Computed values

hexagonal SnMgSe2 [P63mc, No. 186] / r²SCAN+rVV10 / lowest zone-center optical phonon frequency (negative if imaginary) 22.39 cm^-1
monoclinic Ba2Ca2SiGeS8 [Pm, No. 6] / MACE-MPA-0 (machine-learned potential) / lowest zone-center optical phonon frequency (negative if imaginary) -60.50 cm^-1
trigonal PdAuNiSn2 [P3m1, No. 156] / MACE-MPA-0 (machine-learned potential) / lowest zone-center optical phonon frequency (negative if imaginary) 56.65 cm^-1
hexagonal KAgF2 [P63/mmc, No. 194], under biaxial strain of +1.5% in the (11-20) plane / r²SCAN / lowest zone-center optical phonon frequency (negative if imaginary) 24.68 cm^-1 / mean high-frequency relative permittivity 2.547 / mean long-wavelength refractive index 1.596
tetragonal CsRbLi2Te2 [P4mm, No. 99], lattice fixed to that of CsRbLi2Se2 / r²SCAN+D3(BJ)-ATM / lowest zone-center optical phonon frequency (negative if imaginary) 59.18 cm^-1 / mean high-frequency relative permittivity 4.688 / mean long-wavelength refractive index 2.165 / optical anisotropy Δn (ne − no) -0.076
tetragonal Ca3BN3 [P4/mmm, No. 123] / r²SCAN / lowest zone-center optical phonon frequency (negative if imaginary) 109.2 cm^-1
monoclinic InAl3As2SbP [Pm, No. 6], lattice fixed to that of InGa3As2SbP / r²SCAN / lowest zone-center optical phonon frequency (negative if imaginary) 48.98 cm^-1
monoclinic CsHS3 [P21, No. 4] / PET-OMat-S (machine-learned potential) / lowest zone-center optical phonon frequency (negative if imaginary) 18.05 cm^-1
monoclinic Cu2CdPbS2Se2 [C2, No. 5] / PET-MAD-S 1.6 (machine-learned potential) / lowest zone-center optical phonon frequency (negative if imaginary) 57.12 cm^-1
tetragonal WNi6Zn [P4/mmm, No. 123] / r²SCAN / lowest zone-center optical phonon frequency (negative if imaginary) 136.0 cm^-1
orthorhombic Bi4Se3O4 [Amm2, No. 38], under biaxial strain of -3.6% in the (010) plane / HSE / lowest zone-center optical phonon frequency (negative if imaginary) 30.73 cm^-1
CdHg3Te4 [R3m], at 1.5 GPa / GGA-PBEsol / lowest zone-center optical phonon frequency (negative if imaginary) 16.77 cm^-1
trigonal TiNb2V2N5 [P3m1, No. 156] / PET-OMAD-S (machine-learned potential) / lowest zone-center optical phonon frequency (negative if imaginary) 109.1 cm^-1
tetragonal Cs2Na2SeTe [P4mm, No. 99] / DFT-LDA / lowest zone-center optical phonon frequency (negative if imaginary) 45.61 cm^-1 / mean high-frequency relative permittivity 4.526 / mean long-wavelength refractive index 2.127 / optical anisotropy Δn (ne − no) -0.021
wurtzite CdO [P63mc] / r²SCAN / lowest zone-center optical phonon frequency (negative if imaginary) 58.75 cm^-1
Ba2RuAlO6 [Fm-3m] / HSE12 (remark: not the ground state) / lowest zone-center optical phonon frequency (negative if imaginary) 144.1 cm^-1
MgLuScIn [F-43m] / SG4 / lowest zone-center optical phonon frequency (negative if imaginary) 123.5 cm^-1
orthorhombic Cu2SnTe3 [Imm2, No. 44], under biaxial strain of +3% in the (010) plane / PET-OMAD-S (machine-learned potential) / lowest zone-center optical phonon frequency (negative if imaginary) 41.96 cm^-1
La2FeCoO6 [R-3] / SevenNet-l3i5 (machine-learned potential) / lowest zone-center optical phonon frequency (negative if imaginary) 45.90 cm^-1
S [Cmme], at 0.5 GPa / DFT-LDA / lowest zone-center optical phonon frequency (negative if imaginary) 83.94 cm^-1
tetragonal ordered Cd0.6Hg0.4Se [I-4m2, No. 119], [100] axis strained uniaxially by +1% / r²SCAN / lowest zone-center optical phonon frequency (negative if imaginary) 17.77 cm^-1
tetragonal Ba2MoCuN [P4/mmm, No. 123] / HSEsol (remark: doubtful) / lowest zone-center optical phonon frequency (negative if imaginary) 16.21 cm^-1
hexagonal HfZrGa [P63/mmc, No. 194] / HSE / lowest zone-center optical phonon frequency (negative if imaginary) 79.34 cm^-1
rhombohedral CdZn4S3Te2 [R3m, No. 160], under biaxial strain of +0.75% in the (11-20) plane / PET-OMAD-S (machine-learned potential) / lowest zone-center optical phonon frequency (negative if imaginary) 25.43 cm^-1